DFT results

With DFT-r2SCAN, we obtain for Bi4AsPSe3S (Cm) an average distance from As to the nearest atom of 2.318 Å and an average distance from P to the nearest atom of 2.318 Å. With DFT-r2SCAN, we obtain for Al3BSbAs3 (Amm2) an average distance from As to the nearest atom of 2.236 Å.